When BiAlO3 (R3m) is calculated with SevenNet-0+D3(BJ) (machine-learned potential), the enthalpy of formation is -1.6 eV atom⁻¹.